r2SCAN run on SrGa6 intermetallic in #123 finished: volume = 20.9 Å³/atom
r²SCAN+rVV10 run on SrGe2Se3 in #8 finished: volume = 25.7 Å³/atom
r²SCAN+rVV10, from the optical spectrum run on K3Au2Hg intermetallic in #63 finished: plasma energy of the free electrons = 3.22 eV
r2SCAN run on barium iridium phosphide (BaIr2P2) in #139 finished: density = 9.71 g/cm³, energy above competing phases = 29 meV/atom, cohesive energy = 5.58 eV/atom, states at Fermi level = 0.50 per eV per atom
HSE06 run on YO4I in #29 finished: calculated least direct gap = 4.20 eV, calculated band gap with spin-orbit coupling = 3.99 eV
r²SCAN+rVV10 run on Hg2GeSe4 in #7 finished: density-of-states mass of the electrons = 0.10 mₑ, electron mass in the lightest direction = 0.10 mₑ, electron mass in the heaviest direction = 0.12 mₑ, electrons' distance to the next band at their edge = 0.79 eV, density-of-states mass of the holes = 0.76 mₑ, hole mass in the lightest direction = 0.26 mₑ
r2SCAN run on Ru3Y3SiAs2 in #189 finished: volume = 18.0 Å³/atom
r²SCAN+rVV10 run on Tl4KSe2I in #140 finished: hole mass in the heaviest direction = 0.53 mₑ, holes' distance to the next band at their edge = 0.97 eV, electrons' least distance to the next band, among the states near their edge = 0.53 eV, holes' least distance to the next band, among the states near their edge = 0.85 eV
rev-vdW-DF2 run on IrI2F2 in #65 finished: calculated band gap = 0.00 eV
HSE06+D3 run on cadmium sulfide (CdS) in #156 finished: calculated band gap = 1.81 eV; vs lab value: CdS (wurtzite, zincblende): band gap 2.42 eV (300 K, direct)
PBEsol run on TiP in P63/mmc finished: resistivity at 300 K of a square wire 8 nm wide = 27.1 μΩ cm, product of density and phonon-limited resistivity at 300 K = 117.5 μΩ cm g/cm³
r2SCAN run on NaSi2BO6 in #96 finished: density = 2.60 g/cm³, energy above competing phases = 28 meV/atom, cohesive energy = 6.15 eV/atom